MgCaO₄ in R3̄, P1̄ configuration, 50% heteroatomic pairs / LAK / effective mass of electrons 1.19 m_0